When the monoclinic RuBiO4(001) surface in #14 (thickness t = 7.3 Å) is calculated with PBEsol, the density of states within about 0.2 eV of the Fermi level is 0.503 states/eV per atom.
We ran WC on monoclinic Cs2TaF2Br4 in #12 and found that its density of states within about 0.2 eV of the Fermi level is 0.513 states/eV per atom.